Simulation summary

* intermetallic PtPd4Cu3 [#51], neutral missing Pt atom, 32-site supercell: optB88-vdW density of states within about 0.4 eV of the Fermi energy 0.958 states/eV per atom
* MgCdSeTe [#9], (0 1 0) facet, 4.4 Å thick film: HSE06 E_surf 0.26 J m-2
* Ga2Al4N3P3 [P3m1], neutral Cu interstitial, 48-atom cell, from the pure elements: PET-OMat-S (machine-learned potential) E_form 1.60 eV
* monoclinic GdNbO4, (0 1 0) facet, 5.5 Å thick film: PBEsol valence band maximum below the vacuum level 7.01 eV